Ag5Hg2In5(SO4)12 in P2/m by HSE06 hybrid DFT -> calculated band gap 3.19 eV